Crystal & Space group & Case & Method & Calculated band gap [eV] & observed \\
\hline
orthorhombic Li$_{2}$Sr$_{2}$CTe(100) surface & Pmn2$_{1}$ & film thickness 8.2 Å & HSE06@PBE & 0.6 & - \\
cubic TiGa$_{3}$(111) surface & Pm$\bar{3}$m & film thickness 11.4 Å & PBEsol & 0.0 & bulk TiGa3 (tetragonal, I4/mmm): band gap = 0 eV (a metal, no gap) \\
orthorhombic Mg$_{2}$Hg & Pnma & - & r²SCAN & 0.0 & Mg2Hg (phase not stated): band gap = 0 eV (a metal, no gap) \\
Mo₄SSeTe₆ & Pm & - & LDA & 0.0 & - \\